At the r²SCAN level, Ho5Tl3(10-10) surface (P6_3/mcm, no. 193) shows a surface energy σ of 1.12 J/m^2.